{"formula": "amorphous Hf2Si2O5N2", "case": "reaction Si-O + H2 → Si-H + H-O of one molecule with one Si-O bond, at one 1.59 Å bond picked as typical, with the attacked Si bonded to 2 O and 2 N, and the leaving O to 1 Si and 1 Hf at an angle of 171° to the bond, before the molecule comes", "xc": "r²SCAN+rVV10", "remark": "a learned potential made the glass", "Bader charge of the attacked Si [e]": 3.18, "Bader charge of the leaving O [e]": -1.51}
{"formula": "BPSG with an atomic ratio B:P:Si = 3:2:14 (modeled as Si28B6P4O75)", "case": "reaction Si-O + HBr → Si-Br + H-O of one molecule with one Si-O bond, before the reactant molecule is introduced, at a 1.61 Å bond chosen as representative, target Si bound to 4 O, leaving-group O shared by 2 Si with a bridging angle of 150°", "xc": "r²SCAN+rVV10", "remark": "the glass is a bond-switching model", "Bader charge of the attacked Si [e]": 3.27, "Bader charge of the leaving O [e]": -1.63}
{"formula": "amorphous Si4O5N2", "case": "reaction Si-N + HBr → Si-Br + H-N of one molecule with one Si-N bond, at one 1.75 Å bond picked for a low transition state, with the attacked Si bonded to 2 O and 2 N, and the leaving N to 3 Si at angles of 115° and 129° to the bond, at the transition state", "xc": "r²SCAN+rVV10", "remark": "a learned potential made the glass; the attacked bond doesn't fully break", "Bader charge of the attacked Si [e]": 3.17, "Bader charge of the leaving N [e]": -2.15, "Bader charge of the molecule's Br [e]": -0.57, "Bader charge of the transferred H [e]": 0.40}
{"formula": "hydrogen-free a-SiOC containing 9 at.% carbon (Si42C10O64 cell)", "case": "reaction Si-O + CH3OH → Si-OCH3 + H-O of one molecule with one Si-O bond, at one 1.68 Å bond picked for a low product, with the attacked Si bonded to 3 O and 1 C, and the leaving O to 2 Si at an angle of 125° to the bond, with the molecule beside it, before it reacts", "xc": "r²SCAN+rVV10", "remark": "the glass is a bond-switching model", "Bader charge of the attacked Si [e]": 3.13, "Bader charge of the leaving O [e]": -1.62, "Bader charge of the molecule's O [e]": -1.26, "Bader charge of the transferred H [e]": 0.66}
{"formula": "amorphous SiO2 network averaging 1/6 OH group per Si atom (model stoichiometry Si36O75H6)", "case": "reaction Si-O + H2S → Si-SH + H-O of one molecule with one Si-O bond, product of attack on Si with 4 O ligands, at one bond of length 1.63 Å selected for a low TS, leaving O attached to 2 Si at 136° relative to the bond", "xc": "r²SCAN+rVV10", "remark": "the glass is a bond-switching model", "Bader charge of the attacked Si [e]": 3.13, "Bader charge of the leaving O [e]": -1.46, "Bader charge of the molecule's S [e]": -0.63, "Bader charge of the transferred H [e]": 0.66}
{"formula": "amorphous Si44O66 cell representing SiOₓ at x = 1.5", "case": "reaction Si-O + NH3 → Si-NH2 + H-O of one molecule with one Si-O bond, at one 1.62 Å bond picked as typical, with the attacked Si bonded to 3 O and 1 Si, and the leaving O to 2 Si at an angle of 150° to the bond, with the molecule beside it, before it reacts", "xc": "r²SCAN+rVV10", "remark": "the glass is a bond-switching model", "Bader charge of the attacked Si [e]": 2.27, "Bader charge of the leaving O [e]": -1.64, "Bader charge of the molecule's N [e]": -1.19, "Bader charge of the transferred H [e]": 0.41}
{"formula": "Si27C18O45H54 model of porous organosilicate glass (SiCOH) with two methyls for every three silicon atoms", "case": "reaction Si-CH3 + CH3OH → Si-OCH3 + CH4 of one molecule with one Si-CH3 bond, at one 1.85 Å bond picked for a low product, with the attacked Si bonded to 3 O and 1 C, and the leaving C to 3 H and 1 Si at angles of 111°, 111° and 112° to the bond, at the transition state", "xc": "r²SCAN+rVV10", "remark": "the glass is a bond-switching model", "Bader charge of the attacked Si [e]": 3.19, "Bader charge of the leaving C [e]": -0.61, "Bader charge of the molecule's O [e]": -1.29, "Bader charge of the transferred H [e]": 0.40}
{"formula": "amorphous Si40O70 cell representing SiOₓ at x = 1.75", "case": "reaction Si-O + HCl → Si-Cl + H-O of one molecule with one Si-O bond, at one 1.62 Å bond picked as typical, with the attacked Si bonded to 3 O and 1 Si, and the leaving O to 2 Si at an angle of 156° to the bond, in the product", "xc": "r²SCAN+rVV10", "remark": "the glass is a bond-switching model", "Bader charge of the attacked Si [e]": 2.26, "Bader charge of the leaving O [e]": -1.48, "Bader charge of the molecule's Cl [e]": -0.75, "Bader charge of the transferred H [e]": 0.66}
{"formula": "a-Y2Si2O7", "case": "reaction Si-O + NH3 → Si-NH2 + H-O of one molecule with one Si-O bond, at one 1.61 Å bond picked for a low transition state, with the attacked Si bonded to 4 O, and the leaving O to 1 Si and 2 Y at angles of 120° and 130° to the bond, with the molecule beside it, before it reacts", "xc": "r²SCAN+rVV10", "remark": "a learned potential made the glass; other bonds change too", "Bader charge of the attacked Si [e]": 3.23, "Bader charge of the leaving O [e]": -1.55, "Bader charge of the molecule's N [e]": -1.34, "Bader charge of the transferred H [e]": 0.43}
{"formula": "compacted amorphous SiO2", "case": "reaction Si-O + NH3 → Si-NH2 + H-O of one molecule with one Si-O bond, at the top of the barrier, for one 1.64 Å bond picked for a low TS, first shell of attacked Si: 4 O, of leaving O: 2 Si, angle at that O: 122°", "xc": "r²SCAN+rVV10", "remark": "the glass is a bond-switching model", "Bader charge of the attacked Si [e]": 3.21, "Bader charge of the leaving O [e]": -1.51, "Bader charge of the molecule's N [e]": -1.55, "Bader charge of the transferred H [e]": 0.58}
{"formula": "fluorosilicate glass (SiOF) with 7% F (modelled as Si36F8O68)", "case": "reaction Si-O + HBr → Si-Br + H-O of one molecule with one Si-O bond, at one 1.62 Å bond picked for a low transition state, with the attacked Si bonded to 1 F and 3 O, and the leaving O to 2 Si at an angle of 122° to the bond, before the molecule comes", "xc": "r²SCAN+rVV10", "remark": "the glass is a bond-switching model", "Bader charge of the attacked Si [e]": 3.27, "Bader charge of the leaving O [e]": -1.62}
{"formula": "hydrogenated amorphous silicon, with 10% H (modelled as H12Si108)", "case": "reaction Si-Si + H2S → Si-SH + H-Si of one molecule with one Si-Si bond, at one 2.41 Å bond picked as typical, with the attacked Si bonded to 4 Si, and the leaving Si to 4 Si at angles of 90°, 107° and 118° to the bond, at the transition state", "xc": "r²SCAN+rVV10", "remark": "a learned potential made the glass", "Bader charge of the attacked Si [e]": 0.33, "Bader charge of the leaving Si [e]": -0.16, "Bader charge of the molecule's S [e]": -0.43, "Bader charge of the transferred H [e]": 0.04}
{"formula": "hydrogenated amorphous silicon carbonitride (SiCN:H) with 21% H (modelled as Si46N32C26H28)", "case": "reaction Si-H + H2 → Si-H + H2 of one molecule with one Si-H bond, at one 1.46 Å bond picked as typical, with the attacked Si bonded to 1 H and 3 N, and the leaving H to 1 Si, in the product", "xc": "r²SCAN+rVV10", "remark": "the glass is a bond-switching model", "Bader charge of the attacked Si [e]": 2.98, "Bader charge of the molecule's attacking H [e]": -0.67}
{"formula": "organosilicate glass (SiCOH) with CH3/Si = 1 (Si22C22O33H66 model)", "case": "reaction Si-CH3 + H2S → Si-SH + CH4 of one molecule with one Si-CH3 bond, single representative site before gas exposure, Si-C length 1.85 Å, attacked Si coordination 3 O + 1 C, leaving C coordination 3 H + 1 Si, angles at C of 110, 111 and 112 deg to the bond", "xc": "r²SCAN+rVV10", "remark": "the glass is a bond-switching model", "Bader charge of the attacked Si [e]": 3.16, "Bader charge of the leaving C [e]": -0.76}
{"formula": "methyl-terminated OSG (SiCOH) with Me/Si ≈ 0.33 (Si30C10O55H30 cell)", "case": "reaction Si-O + CH3OH → Si-OCH3 + H-O of one molecule with one Si-O bond, product of attack on Si with 4 O ligands, at one bond of length 1.62 Å selected for a low TS, leaving O attached to 2 Si at 122° relative to the bond", "xc": "r²SCAN+rVV10", "remark": "the glass is a bond-switching model", "Bader charge of the attacked Si [e]": 3.25, "Bader charge of the leaving O [e]": -1.50, "Bader charge of the molecule's O [e]": -1.41, "Bader charge of the transferred H [e]": 0.67}
{"formula": "amorphous SiOCN with 11% H (modelled as Si40O40N18C10H14)", "case": "reaction Si-O + CH3OH → Si-OCH3 + H-O of one molecule with one Si-O bond, at one 1.6 Å bond picked as typical, with the attacked Si bonded to 3 O and 1 C, and the leaving O to 2 Si at an angle of 120° to the bond, in the product", "xc": "r²SCAN+rVV10", "remark": "the glass is a bond-switching model; other bonds change too; the attacked bond doesn't fully break", "Bader charge of the attacked Si [e]": 3.16, "Bader charge of the leaving O [e]": -1.52, "Bader charge of the molecule's O [e]": -1.45, "Bader charge of the transferred H [e]": 0.67}
{"formula": "boron-doped amorphous silica (4 B per 15 Si, Si30B8O72 supercell)", "case": "reaction Si-O + HCl → Si-Cl + H-O of one molecule with one Si-O bond, post-reaction structure for a 1.62 Å scissile bond chosen as representative, where the attacked silicon had 4 O ligands and the leaving oxygen bound 2 Si at 130° to the bond", "xc": "r²SCAN+rVV10", "remark": "the glass is a bond-switching model", "Bader charge of the attacked Si [e]": 3.20, "Bader charge of the leaving O [e]": -1.46, "Bader charge of the molecule's Cl [e]": -0.75, "Bader charge of the transferred H [e]": 0.65}
{"formula": "amorphous ZrSiO4", "case": "reaction Si-O + NH3 → Si-NH2 + H-O of one molecule with one Si-O bond, at one 1.64 Å bond picked as typical, with the attacked Si bonded to 4 O, and the leaving O to 2 Si at an angle of 120° to the bond, before the molecule comes", "xc": "r²SCAN+rVV10", "remark": "a learned potential made the glass", "Bader charge of the attacked Si [e]": 3.25, "Bader charge of the leaving O [e]": -1.62}
{"formula": "a-Zn2SiO4", "case": "reaction Si-O + CH3OH → Si-OCH3 + H-O of one molecule with one Si-O bond, pristine network, typical Si–O bond of 1.65 Å (attacked Si: 4 O, leaving O: 1 Si, 2 Zn at 90° and 161° to the bond)", "xc": "r²SCAN+rVV10", "remark": "a learned potential made the glass", "Bader charge of the attacked Si [e]": 3.22, "Bader charge of the leaving O [e]": -1.48}